Simulation summary

According to SevenNet-0 (machine-learned potential), Rh2O3(II)-type In2O3 has a total-energy difference E − E_Pbca of 8.70 meV atom⁻¹.
According to PET-OMat-S (machine-learned potential), hexagonal WO3 in P6/mmm (remark: doubtful) has a total-energy difference E − E_Pbca of 2.96 meV atom⁻¹.
At the DFT (r2SCAN) level, anatase HfO2 in I4_1/amd, #141 (remark: doubtful: it includes the strain energy of another functional's geometry) shows a total-energy difference E − E_Pbca of 19.27 meV atom⁻¹.
According to PBE+D3(BJ), PdS2 in P6_3/mmc, #194 has a total-energy difference E − E_Pbca of 382.6 meV atom⁻¹.